Simulation summary

Task: estimate the DFT (PBEsol) result for Ge3SnSeTe3 in R3m, #160 (remark: without LO-TO splitting).
Answer: highest-frequency Γ mode without LO–TO splitting 172 cm⁻¹

Q: What does SG4 give for PbSnHg2Se4 in R3m, #160?
A: The density of states N(E) averaged over approximately E_F ± 0.2 eV is 0.213 states/eV per atom.

Q: What does DFT (PBEsol) give for Co2Pt2PdNi in P4mm, #99 ((001)-plane biaxial strain: +1.5%)?
A: The density of states N(E) averaged over approximately E_F ± 0.2 eV is 1.169 states/eV per atom, the near-E_F spin polarization is -62.91 %, the highest spin moment of any atom is 1.916 μB, the strain energy per atom is 5.831 meV atom⁻¹ and the average in-plane stress (tensile positive) is 4.572 GPa.

Q: What does vdW-DF-C09 give for Hf3ZrO8 in P-4m2, #115 ((001)-plane biaxial strain: -2%)?
A: The calculated minimum direct band gap is 4.438 eV.